First-principles data

Na2CdZrS4 in P2/m / DFT-r2SCAN / mean Bader charge (Na) 0.86 e / mean Bader charge (Cd) 1.02 e / mean Bader charge (Zr) 2.24 e / mean Bader charge (S) -1.25 e
SrNi(CN)4·5H2O in C2/m / r2SCAN+rVV10 / elastic constant (C11) 87.3 GPa / elastic constant (C12) 19.8 GPa / elastic constant (C13) 18.3 GPa / elastic constant (C22) 84.9 GPa / elastic constant (C23) 13.3 GPa / elastic constant (C33) 27.9 GPa
ordered KBr0.625Cl0.375 in R-3m / r2SCAN+rVV10 / formation energy -2.1 eV per atom
Ca2ZrTiAs4 in P2/m / DFT-r2SCAN / unscreened plasma energy of free electrons 2.25 eV / least unscreened plasma energy over polarisations 1.92 eV / lowest plasmon 16.73 eV / sunlight absorbed by an opaque piece 58 % / daylight through a 10 nm film 47 % / width of hyperbolic range 0.00 eV
CuAg3 in C2/m / DFT-r2SCAN / absorption of a small sphere in water (400 to 700 nm) 40 μm²/μm³ / absorption of a small sphere in water (700 to 1350 nm) 0.53 μm²/μm³
ScPt2Ga in P63/mmc / DFT-r2SCAN / electrons per atom (filled shells, Sc 3d) 1.7 / band centre from the Fermi level (filled shells, Sc 3d) -2.57 eV / electrons per atom (filled shells, Pt 5d) 9.0 / band centre from the Fermi level (filled shells, Pt 5d) -3.60 eV / electrons per atom (filled shells, Ga 4s) 1.3 / band centre from the Fermi level (filled shells, Ga 4s) -7.07 eV
Li4Sn3V5O16 in P1 / r2SCAN+U / formation energy -2.3 eV per atom
In3SbTe2 in P-3m1 / r2SCAN+rVV10 / states at the Fermi level 0.25 per eV per atom
(O2)Zn2F5 in Cmmm / DFT-r2SCAN / wavelength (dip in reflectance) 530 nm / reflectance (dip in reflectance) 3 %
YRuCuSi2 in I-4m2 / DFT-r2SCAN / absorption of a small sphere in water (400 to 700 nm) 22 μm²/μm³ / absorption of a small sphere in water (700 to 1350 nm) 5.9 μm²/μm³
Na3Sc2PuTe6 in C2/m / r2SCAN+rVV10 / electron density of states mass 9.8 m_e / effective density of conduction states at 300 K 7.7e+20 per cm³ / distance to the next conduction band of its spin 0.02 eV / hole mass 0.57 m_e / hole density of states mass 0.82 m_e / effective density of valence states at 300 K 1.9e+19 per cm³
Rb4ScNp3Te8 in R-3m / r2SCAN+rVV10 / energy above hull 11 meV/atom / cohesive energy 4.08 eV/atom / density 5.85 g/cm³ / formation energy with spin-orbit coupling -1.385 eV/atom
C26H16N2S2 in P-1 / r2SCAN+rVV10 / electron mass (at 6° from [011]) 0.57 m_e / electron mass (at 6° from the normal to the bc plane) 4.4 m_e
LiBa3NbO6 in R-3c / DFT-r2SCAN / hole mass (in the ab plane) 6.4 m_e / hole mass (along c) 2.6 m_e
La3PtSe2 in Immm / r2SCAN+rVV10 / electrons per atom (filled shells, Se 4p) 4.5 / band centre from the Fermi level (filled shells, Se 4p) -3.95 eV
TiVCP in P63mc / DFT-r2SCAN / volume 12 Å³ per atom
C10H14O2 in P21/c / r2SCAN+rVV10 / field gradient Vzz (O) 17.4 ×10²¹ V/m² / field gradient's asymmetry (O) 0.74 / quadrupole coupling size (O) 10.8 MHz / highest NQR line (O) 2.98 MHz
Tl3SbSe3 in P213 / r2SCAN+rVV10 / formation energy -0.4 eV per atom
Zn3(TeO3)2Cl2 in C2/m / r2SCAN+rVV10 / mean Bader charge (Zn) 1.38 e / mean Bader charge (Te) 2.32 e / mean Bader charge (Cl) -0.71 e / mean Bader charge (O) -1.22 e
PbOsBr6 in C2/c / r2SCAN+rVV10 / mean Bader charge (Pb) 1.23 e / mean Bader charge (Os) 1.11 e / mean Bader charge (Br) -0.39 e
ZrCoZn3 in P21/m / DFT-r2SCAN / nearest neighbours (Zn–Zn) 2.45 Å / nearest neighbours (Co–Zn) 2.46 Å / nearest neighbours (Zr–Co) 2.73 Å
KBiO2 in C2/c / DFT-r2SCAN / field gradient Vzz (K) -2.38 ×10²¹ V/m² / field gradient's asymmetry (K) 0.47 / quadrupole coupling size (K) 3.47 MHz / highest NQR line (K) 1.79 MHz / field gradient Vzz (Bi) -63.6 ×10²¹ V/m² / field gradient's asymmetry (Bi) 0.86
NiRhPtZn in I-4m2 / DFT-r2SCAN / log moment slope with log volume 0.70 / hydrostatic bulk modulus 212 GPa
Co2ZrGe4O12 in P4/nbm / r2SCAN+U / electron mass (in the ab plane) 0.48 m_e / electron mass (along c) 0.54 m_e